Computed values

According to HSE06 with independent particles, SnSrTeO6 (space group P312, #149) has an Abbe value based on the HSE06 electronic structure of 46.9, an independent-particle optical dielectric constant from the HSE06 band structure of 3.11 and an α_HSE06(193 nm) of 21.93 per μm.
According to r²SCAN, BaCo2N2 (space group I4/mcm) (remark: the magnetic order is undecided) has a total magnetic moment per atom of 0.00 Bohr magnetons per atom.
According to HSE, magnesium zinc sulfide (Mg2ZnS3) (space group Cmc21, #36) has a calculated band gap Eg of 4.16 eV.
According to r2SCAN+U, Cu2ScO4 (space group C2/c) has a K0 of 185 GPa.
At the r²SCAN level, the (001) surface plane of Sr-Co-Ga compound SrCoGa4 (space group Pmma, #51) (spin-unpolarized) shows a work function Φ of 2.68 eV.
At the r2SCAN+rVV10 level, the (101) surface plane of lithium beryllium iodide (Li2BeI4) (space group I-42m, #121) shows an ionisation energy of 6.62 eV.
At the anisotropic Eliashberg theory in r2SCAN level, ZrMo7 (space group P4/mmm) shows an anisotropic Eliashberg Tc (r2SCAN) of 0.2 K.
According to r2SCAN+rVV10, the (114) surface plane of In-Pb-Bi compound In4PbBi3 (space group I4/mcm, #140) has a work function Φ of 4.17 eV.
According to HSE, titanium tin oxide (TiSnO4) (space group Cmmm, #65) has a calculated band gap Eg of 3.43 eV.
At the r²SCAN level, Ho3Cu4Ge4 (space group Immm) shows an electrical resistivity due to phonon scattering at 300 K along the least resistive direction of 13.57 μΩ cm.
According to r²SCAN, SbCl2F (space group P21/c, #14) has a V/N of 26.3 Å3/atom.
At the r²SCAN level, ScNi4As2 (space group P42/mnm) shows a V/N of 13.2 Å3/atom.